DFT results

MgBeMn2Ga4Mo3O16 (P3m1)
functional: Boltzmann equation in r2SCAN
Wigner coherence term as a fraction of the total lattice thermal conductivity at 300 K (r2SCAN, Boltzmann transport): 4.76 %
⟨Γ/ω⟩ (phonon BTE, r2SCAN, 300 K): 1.54 %

NbF4 (I4/mmm), (102) surface
functional: r2SCAN+rVV10
E$_{surf}$: 0.4 J/m2

lithium nickel oxide (No. 119)
functional: r2SCAN+U
K$_{0}$: 141 GPa

Sc$_{2}$Au$_{3}$Al$_{5}$ (No. 36)
functional: DFT-r2SCAN
calculated density: 7.64 g/cc
energy relative to competing phases: -4 meV atom⁻¹
E$_{coh}$: 4.29 eV per atom
total DOS at the Fermi energy: 0.28 per eV per atom

InGaTe$_{5}$ (No. 82)
functional: DFT-r2SCAN
calculated density: 5.63 g/cc
energy relative to competing phases: 5 meV atom⁻¹
E$_{coh}$: 2.67 eV per atom

CsScSe$_{2}$ (No. 166)
functional: DFT-r2SCAN
net spin moment: 0.0 μ_B/atom

CaAl2O4 (Fd-3m)
functional: DFT-r2SCAN
net spin moment: 0.0 μ_B/atom

SrV$_{4}$O$_{9}$ (No. 85), temperature: 300
functional: r2SCAN+U
remark: without scattering by spins
phonon thermal conductivity κ$_{ph}$ in the direction where it is highest, from the Boltzmann equation with r2SCAN+U at 300 K: 9.22 W/mK
r2SCAN+U BTE mean phonon thermal conductivity at 300 K neglecting phonon-isotope scattering: 7.39 W/mK
κ$_{L}$ along a at 300 K (BTE, r2SCAN+U): 9.22 W/mK
lattice thermal conductivity along the b axis at 300 K (BTE, r2SCAN+U): 9.22 W/mK
phonon thermal conductivity in the c direction at 300 K from the BTE with r2SCAN+U force constants: 3.61 W/mK